crystal, symmetry, theory, remark, mixing energy relative to BaAg₂Ga₃ and BaHg₂Ga₃ in the P6/mmm structure [meV/atom]
AgBaGa₃Hg, P6₃/mmc, HSE12s, doubtful, -5.876
AgBa₂Ga₆Hg₃, P6̄m2, HSE12s, doubtful, -5.531